Computed values

Q: What does r²SCAN give for tetragonal SrPd9As2 in I4_1/amd?
A: The magnitude of CQ(As) is 43.5 MHz and the highest-frequency As NQR line is 24.3 MHz.

Task: estimate the r2SCAN+rVV10 result for triclinic C26H24MnN6O2S2 in P-1.
Answer: elastic shear modulus 7.0 GPa, modulus of elasticity in tension 18.1 GPa, Poisson's ratio σ 0.30, volumetric mass density 1.60 g/cm³, bulk modulus (K) 13.7 GPa and universal anisotropy 2.7

Q: What does r2SCAN+U give for cubic Cu3As4O6F6 in I23?
A: The number of electrons in occupied 2p states per O atom is 5.0, the centre of gravity of the occupied O 2p states with respect to the top of the valence band is -4.04 eV, the number of electrons in occupied 2p states per F atom is 5.7 and the centre of gravity of the occupied F 2p states with respect to the top of the valence band is -2.73 eV.

Q: What does r2SCAN+rVV10 give for orthorhombic Fr2PoS2 in Cmc2_1?
A: The volume is 36.9 Å³/atom.

Task: estimate the r²SCAN result for tetragonal Mn3Ni2 in P4/mmm.
Answer: ρλ product along the least favorable axis 20.9 ×10⁻¹⁶ Ω m² and transport spin polarization 68 %

Task: estimate the HSE06 result for rhombohedral Li2TlCeBr6 in R3.
Answer: calculated electronic band gap 4.38 eV

Q: What does r2SCAN+rVV10 give for monoclinic VP5O15 in Pc?
A: The average Bader charge of V is 2.34 e, the average Bader charge of P is 3.87 e and the average Bader charge of O is -1.45 e.

Q: What does r²SCAN give for cubic Zr6PtSn in Pm-3?
A: The D(EF) is 1.08 per eV per atom.